Simulation summary

Formula, Space group, System, Functional, "Energy of CO on one atom less that at its best other site, in the RPA [eV]"
L12 TiPt₃, No. 221, "(111) face, sites: 2", the study of adsorption in the RPA (on RPBE's orbitals and structures), -0.03